Crystal & Case & Theory & Remark & Most negative segregation energy among the sites, from the most stable site in bulk Mo (negative = attractive) [eV] \\
\hline
S at the (114)[11̄0] Σ9 STGB of bcc Mo & solute coverage 1.19 atoms/nm² & r2SCAN meta-GGA & this method missed its lab check & -2.85 \\